First-principles data

amorphous SiO2 with 4.1 Si-CH3 per nm², O atom (in C2H4O2; bonded to H and C; donating an H bond to O) of reacted acetic acid (turned into C3H7O2 (with CH3 from the slab, on Si)), coverage 0.69 per nm² | HSE06 ΔSCF on r²SCAN+rVV10 geometries (remark: its lab check passed, but had no case like this; one small patch, and a learned potential made the glass; other products may be lower) | core-level O 1s binding energy (from the vacuum level of the adsorbate-free surface, calibrated to one measured line) 537.19 eV | core-level O 1s binding-energy shift (relative to the substrate's own line) -0.09 eV
pristine am-InGaZnO₄ surface, surface O atom (bonded to Ga, Zn and In, and to Mg of the adsorbate; 2.0 Å below the adsorbate-free surface's top heavy atom) beside reacted MgCp2 (split into C5H5Mg (on O and Zn) and C5H5 (on In)), adsorbed at a surface density of 0.86 × 10¹⁴ per cm² | HSE06 ΔSCF on r²SCAN+rVV10 geometries (remark: its lab check passed, but had no case like this; one small patch, and a learned potential made the glass; other products may be lower) | core-level O 1s binding energy (from the vacuum level of the adsorbate-free surface, calibrated to one measured line) 536.33 eV | core-level O 1s binding-energy shift (relative to the substrate's own line) 0.28 eV
bare m-HfO₂(-111) surface, surface O atom (bonded to 2 Hf, and to Si of the adsorbate; 0.2 Å above the adsorbate-free surface's top heavy atom) beside reacted Si2Cl6 (split into Cl4Si2 (on Hf and O) and 2 × Cl (on Hf)), adsorbed at a surface density of 0.76 × 10¹⁴ per cm² | PBEsol ΔSCF on r²SCAN+rVV10 geometries (remark: its lab check passed, but had no case like this; other products may be lower) | core-level O 1s binding energy (from the vacuum level of the adsorbate-free surface, calibrated to one measured line) 536.92 eV | core-level O 1s binding-energy shift (relative to the substrate's own line) 1.27 eV
Ir(111) slab with a p(2×2) array of O adatoms in threefold fcc positions (¼ monolayer), surface O atom (bonded to 3 Ir, and to Si of the adsorbate; 0.1 Å above the adsorbate-free surface's top heavy atom) beside intact adsorbed SiHCl3, adsorbed at a surface density of 0.98 × 10¹⁴ per cm² | PBEsol ΔSCF on r²SCAN+rVV10 geometries (remark: its lab check passed, but had no case like this; partly dissociated, with a bond stretched by over 18%; at best metastable, as a reacted form is lower) | core-level O 1s binding energy (from the Fermi level, calibrated to one measured line) 530.89 eV
pristine NiAl (110) facet, O atom (bonded to C, and to Al of the surface) of intact adsorbed EtCOOH, adsorbed at a surface density of 1.08 × 10¹⁴ per cm² | r²SCAN ΔSCF on r²SCAN+rVV10 geometries (remark: its lab check passed, but had no case like this) | core-level O 1s binding energy (from the Fermi level, calibrated to one measured line) 532.79 eV
amorphous Al₂O₃ surface with F at an areal density of 7.2 atoms/nm², surface O atom (bonded to 2 Al, and to B of the adsorbate; 0.3 Å below the adsorbate-free surface's top heavy atom) beside intact adsorbed BCl3, adsorbed at a surface density of 0.90 × 10¹⁴ per cm² | r²SCAN ΔSCF on r²SCAN+rVV10 geometries (remark: its lab check passed, but had no case like this; one small patch, and a learned potential made the glass; the surface is metastable, as it has a lower form; partly dissociated, with a bond stretched by over 18%; at best metastable, as a reacted form is lower; a bond of the surface opens) | core-level O 1s binding energy (from the vacuum level of the adsorbate-free surface, calibrated to one measured line) 538.30 eV | core-level O 1s binding-energy shift (relative to the substrate's own line) 0.58 eV | initial-state part of the O 1s shift (relative to the substrate's own line) 0.11 eV | final-state (screening) part of the O 1s shift (relative to the substrate's own line) 0.47 eV
clean In₂O₃(111) (bixbyite, space group Ia-3), O atom (in C5H7O2; bonded to C, and to In of the surface; one of 2 alike) of reacted acetylacetone (enol) (split into C5H7O2 (on In) and H (on O)), adsorbed at a surface density of 0.56 × 10¹⁴ per cm² | r²SCAN ΔSCF on r²SCAN+rVV10 geometries (remark: other products may be lower) | core-level O 1s binding energy (from the vacuum level of the adsorbate-free surface, calibrated to one measured line) 536.75 eV | core-level O 1s binding-energy shift (relative to the substrate's own line) 1.81 eV | initial-state part of the O 1s shift (relative to the substrate's own line) 0.74 eV | final-state (screening) part of the O 1s shift (relative to the substrate's own line) 1.07 eV
bare Rh(111) slab, O atom (in H2O; bonded to 2 H, and to Rh of the surface) of reacted H2O2 (split into O (on Rh) and H2O (on Rh)), adsorbed at a surface density of 1.01 × 10¹⁴ per cm² | RPBE ΔSCF on r²SCAN+rVV10 geometries (remark: other products may be lower) | core-level O 1s binding energy (from the Fermi level, calibrated to one measured line) 533.08 eV
monoclinic HfO2(010) between TiN(001) electrodes with 3.7 more O per nm², added O atom (bonded to 5 Ti at 2.05 to 2.29 Å; 2.3 Å into the electrode from the electrode's outer plane) at interstitial O (2.3 Å into the electrode from the electrode's outer plane) in a stack | LAK ΔSCF on r²SCAN geometries (remark: atoms' shifts narrowly missed their lab check; one small model of the interface; includes a wider rearrangement of the stack; atoms move off their sites) | core-level O 1s binding energy (from the Fermi level, calibrated to one measured line) 530.66 eV
bare W(110) slab, O atom (in C5MoO5; bonded to C, and to 2 W of the surface) of the adsorbed product of the step Mo(CO)6 → Mo(CO)5* + CO*, adsorbed at a surface density of 0.88 × 10¹⁴ per cm² | RPBE ΔSCF on r²SCAN+rVV10 geometries (remark: its lab check passed, but had no case like this; the product may have lower forms) | core-level O 1s binding energy (from the Fermi level, calibrated to one measured line) 531.46 eV
bare Si(100), with buckled dimers (p(2×2)), O atom (bonded to H and O) of intact adsorbed H2O2, coverage 0.85 per nm² | HSE06 ΔSCF on r²SCAN+rVV10 geometries (remark: at best metastable, as a reacted form is lower; less sure, as electrons probably drifted into a level that the hole pulls down) | core-level O 1s binding energy (from the vacuum level of the adsorbate-free surface, calibrated to one measured line) 537.90 eV
Si-terminated bare CoSi₂(111) surface (outermost trilayer Si-Co-Si), O atom (bonded to S, and to Si of the surface; one of 2 alike) of intact adsorbed SO2, adsorbed at a surface density of 0.91 × 10¹⁴ per cm² | RPBE ΔSCF on r²SCAN+rVV10 geometries (remark: its lab check passed, but had no case like this) | core-level O 1s binding energy (from the Fermi level, calibrated to one measured line) 531.18 eV
bare bixbyite Y2O3(111), surface O atom (bonded to 3 Y, and to Mo of the adsorbate; 0.1 Å below the adsorbate-free surface's top heavy atom; one of 2 alike) beside reacted MoO2Cl2 (split into ClMoO2 (on O and Y) and Cl (on Y)), coverage 0.52 per nm² | HSE06 ΔSCF on r²SCAN+rVV10 geometries (remark: its lab check passed, but had no case like this; other products may be lower) | core-level O 1s binding energy (from the vacuum level of the adsorbate-free surface, calibrated to one measured line) 534.60 eV | core-level O 1s binding-energy shift (relative to the substrate's own line) 0.85 eV
amorphous Ta₂O₅ bearing 4.7 OH groups per square nanometer, surface O atom (bonded to H and Ta, and to Hf of the adsorbate; 0.9 Å below the adsorbate-free surface's top heavy atom; one of 2 alike) beside the adsorbed product of the step O-HfCl3* + H2O → O-HfCl2(OH)* + HCl (earlier: HfCl4 binds at O-H and loses Cl as HCl), adsorbed at a surface density of 0.79 × 10¹⁴ per cm² | PBEsol ΔSCF on r²SCAN+rVV10 geometries (remark: its lab check passed, but had no case like this; one small patch, and a learned potential made the glass; the surface is metastable, as it has a lower form; the product may have lower forms) | core-level O 1s binding energy (from the vacuum level of the adsorbate-free surface, calibrated to one measured line) 536.67 eV | core-level O 1s binding-energy shift (relative to the substrate's own line) 1.33 eV
Ru(0001) with one hcp-bound O atom per four top-layer Ru atoms (2×2 periodicity), O atom (in O2; bonded to O, and to Ru of the surface) of reacted O3 (split into O (on Ru) and O2 (on Ru)), adsorbed at a surface density of 0.99 × 10¹⁴ per cm² | PBEsol ΔSCF on r²SCAN+rVV10 geometries (remark: other products may be lower) | core-level O 1s binding energy (from the Fermi level, calibrated to one measured line) 530.64 eV
hydroxylated tetragonal SrTiO3(001), SrO-ended, with 3.3 OH that bridge two Sr and 3.3 lattice OH per nm², surface O atom (bonded to Ti and 4 Sr; 1.6 Å below the surface's top heavy atom; one of 4 alike) | HSE06 ΔSCF on r²SCAN+rVV10 geometries (remark: its lab check passed, but had no case like this; the real surface's full reconstruction is left out; the surface is metastable, as it has a lower form) | core-level O 1s binding energy (from the vacuum level, calibrated to one measured line) 532.22 eV | core-level O 1s binding-energy shift (relative to the substrate's own line) -0.28 eV